Calculated properties

monoclinic At₂Cl [C2, No. 5] by r²SCAN+rVV10 => astatine 6p occupation number per atom 4.8, mean energy of the filled astatine 6p states measured from the valence band edge -1.68 eV, chlorine 3p occupation number per atom 5.3, mean energy of the filled chlorine 3p states measured from the valence band edge -3.00 eV
triclinic C₂₀H₁₅OPS₂ [P-1, No. 2] by r²SCAN+rVV10 => oxygen 2p occupation number per atom 5.0, mean energy of the filled oxygen 2p states measured from the valence band edge -3.13 eV, sulfur 3p occupation number per atom 3.7, mean energy of the filled sulfur 3p states measured from the valence band edge -3.85 eV
orthorhombic Ba₅Al₂S₈ [Cmce, No. 64] by r²SCAN+rVV10 => barium 5p occupation number per atom 6.0, mean energy of the filled barium 5p states measured from the valence band edge -11.95 eV, aluminum 3p occupation number per atom 1.8, sulfur 3p occupation number per atom 5.2, mean energy of the filled sulfur 3p states measured from the valence band edge -1.52 eV
triclinic C₁₂H₁₂AgN₅O₅S [P-1, No. 2] by r²SCAN+rVV10 => silver 4d occupation number per atom 9.8, mean energy of the filled silver 4d states measured from the valence band edge -1.99 eV, carbon 2p occupation number per atom 2.6, mean energy of the filled carbon 2p states measured from the valence band edge -5.69 eV, oxygen 2p occupation number per atom 4.7, mean energy of the filled oxygen 2p states measured from the valence band edge -4.11 eV
CdZn4Te5 [P3m1] by r²SCAN+rVV10 => tellurium 5p occupation number per atom 5.1, mean energy of the filled tellurium 5p states measured from the valence band edge -2.61 eV
monoclinic UNp₂HfN₄ [P2/m, No. 10] by DFT-r2SCAN => uranium 6d occupation number per atom 2.0, uranium 6d band centre (filled states only, Fermi level at zero) -3.75 eV, uranium 5f occupation number per atom 2.7, uranium 5f band centre (filled states only, Fermi level at zero) -1.47 eV, neptunium 6d occupation number per atom 1.9, neptunium 6d band centre (filled states only, Fermi level at zero) -3.10 eV
rhombohedral La₂RhAg [R-3m, No. 166] by DFT-r2SCAN => silver 4d occupation number per atom 9.8, silver 4d band centre (filled states only, Fermi level at zero) -5.16 eV
triclinic AgTaTe₄ [P-1, No. 2] by r²SCAN+rVV10 => tellurium 5p occupation number per atom 4.2, tellurium 5p band centre (filled states only, Fermi level at zero) -3.25 eV